crystal, space group, functional, elastic constant C44 [GPa], Poisson's ratio (Hill average), longitudinal speed of sound in a polycrystal [km/s], transverse speed of sound in a polycrystal [km/s], elastic Debye temperature [K]
Ge₃S₂Te, P-3m1, DFT-LDA, 74.86, 0.193, 5.037, 3.106, 371.6